Computed values

orthorhombic Sb2Se3 [Pnma]; SOGGA11; theoretical bandgap energy: 0.99 eV [experiment: band gap 1.2 eV (orthorhombic)]